Simulation summary

r²SCAN predicts that B on Zn's site in Zn4SeS3 in P-43m (an ordered alloy) has a Bader charge on B for defect charge state q = +1 of 1.30 e and a Bader charge on B for defect charge state q = -1 of 0.76 e.